Calculated properties

Ag2CdSnSSe3 (Cm); GGA-PBEsol; VRH shear modulus G: 14.03 GPa; VRH Young's modulus: 38.81 GPa; Poisson's ratio from the Hill-averaged bulk and shear moduli: 0.383; polycrystalline P-wave velocity: 3.611 km s⁻¹; v_t (polycrystal): 1.575 km s⁻¹; Debye temperature from elastic constants: 178.2 K
KDyTe2 (R-3m); SevenNet-l3i5 (machine-learned potential); VRH shear modulus G: 13.98 GPa; VRH Young's modulus: 35.80 GPa; elastic stiffness coefficient c11: 52.57 GPa; elastic stiffness coefficient c12: 18.79 GPa; elastic stiffness coefficient c13: 17.20 GPa; elastic stiffness coefficient c33: 36.78 GPa
TiSi4C5 (I-4); GGA-PBEsol; VRH shear modulus G: 116.7 GPa; VRH Young's modulus: 295.0 GPa; elastic stiffness coefficient c11: 336.4 GPa; elastic stiffness coefficient c12: 130.9 GPa; elastic stiffness coefficient c13: 154.1 GPa
PdRh3Co6 (Amm2); PET-OMat-S (machine-learned potential); VRH shear modulus G: 99.65 GPa; VRH Young's modulus: 252.4 GPa; maximum phonon frequency at Γ (simulation cell): 238.4 cm-1; mixing energy relative to Rh2Co3 and Pd2Co3 in the I4/mmm structure: 17.34 meV per atom; Poisson's ratio from the Hill-averaged bulk and shear moduli: 0.267; polycrystalline P-wave velocity: 5.513 km s⁻¹
Mo4C2SiGe (P-6m2); PET-OMat-S (machine-learned potential); VRH shear modulus G: 83.07 GPa; VRH Young's modulus: 220.8 GPa; elastic stiffness coefficient c11: 289.5 GPa; elastic stiffness coefficient c12: 145.1 GPa; elastic stiffness coefficient c13: 193.0 GPa; elastic stiffness coefficient c33: 310.9 GPa
CaGa2Se2Te2 (Cccm); GGA-PBEsol; VRH shear modulus G: 16.39 GPa; VRH Young's modulus: 42.28 GPa; Poisson's ratio from the Hill-averaged bulk and shear moduli: 0.290; polycrystalline P-wave velocity: 3.293 km s⁻¹; v_t (polycrystal): 1.790 km s⁻¹
BaAgAl (P4/nmm); PET-OMat-S (machine-learned potential); VRH shear modulus G: 9.63 GPa; VRH Young's modulus: 25.87 GPa; elastic stiffness coefficient c11: 57.69 GPa; elastic stiffness coefficient c12: 6.51 GPa; elastic stiffness coefficient c13: 21.32 GPa; elastic stiffness coefficient c33: 35.39 GPa
Rb2AgIrCl6 (I4/m); GGA-PBEsol; VRH shear modulus G: 7.01 GPa; VRH Young's modulus: 19.70 GPa; elastic stiffness coefficient c11: 54.35 GPa; elastic stiffness coefficient c12: 30.39 GPa; elastic stiffness coefficient c13: 29.74 GPa
In2GaSb2As (P3m1); PET-OMAD-S (machine-learned potential); VRH shear modulus G: 21.54 GPa; VRH Young's modulus: 55.75 GPa; elastic stiffness coefficient c11: 77.44 GPa; elastic stiffness coefficient c12: 28.41 GPa; elastic stiffness coefficient c13: 27.12 GPa; elastic stiffness coefficient c33: 85.81 GPa
Cs2Ge2TeSeS4 (P1); GGA-PBEsol; VRH shear modulus G: 5.30 GPa; VRH Young's modulus: 13.55 GPa; maximum phonon frequency at Γ (simulation cell): 480.1 cm-1; mixing energy relative to CsGeTeS2 and CsGeSeS2 in the P1 structure: 6.268 meV per atom; Poisson's ratio from the Hill-averaged bulk and shear moduli: 0.279; polycrystalline P-wave velocity: 2.140 km s⁻¹
Hf2NiAg (Fm-3m); PET-OMat-S (machine-learned potential); VRH shear modulus G: 21.93 GPa; VRH Young's modulus: 62.28 GPa; elastic stiffness coefficient c11: 148.1 GPa; elastic stiffness coefficient c12: 120.9 GPa; elastic stiffness coefficient c44: 30.25 GPa; Poisson's ratio from the Hill-averaged bulk and shear moduli: 0.420
otavite (CdCO3) (R-3c); r²SCAN; VRH shear modulus G: 36.35 GPa; VRH Young's modulus: 97.95 GPa; elastic stiffness coefficient c11: 195.4 GPa; elastic stiffness coefficient c12: 101.1 GPa; elastic stiffness coefficient c13: 82.31 GPa
In2Si2Te3S3 (Cm); SevenNet-l3i5+D3(BJ) (machine-learned potential); VRH shear modulus G: 14.51 GPa; VRH Young's modulus: 37.03 GPa; maximum phonon frequency at Γ (simulation cell): 541.0 cm-1; mixing energy relative to InSiTe3 and InSiS3 in the P-31m structure: -1.548 meV per atom; Poisson's ratio from the Hill-averaged bulk and shear moduli: 0.276
Co2Zn2Si (P-3m1); MACE-MPA-0 (machine-learned potential); VRH shear modulus G: 60.39 GPa; VRH Young's modulus: 158.8 GPa; elastic stiffness coefficient c11: 235.4 GPa; elastic stiffness coefficient c12: 137.5 GPa; elastic stiffness coefficient c13: 80.86 GPa; elastic stiffness coefficient c33: 226.3 GPa
LuYRu2Si2 (P4mm); PET-OMat-S (machine-learned potential); VRH shear modulus G: 54.81 GPa; VRH Young's modulus: 139.3 GPa; elastic stiffness coefficient c11: 201.8 GPa; elastic stiffness coefficient c12: 76.62 GPa; elastic stiffness coefficient c13: 62.93 GPa; elastic stiffness coefficient c33: 130.0 GPa
ZrV4Mo (F-43m); GGA-PBEsol; VRH shear modulus G: 26.71 GPa; VRH Young's modulus: 76.53 GPa; elastic stiffness coefficient c11: 213.5 GPa; elastic stiffness coefficient c12: 177.0 GPa; elastic stiffness coefficient c44: 34.48 GPa; Poisson's ratio from the Hill-averaged bulk and shear moduli: 0.433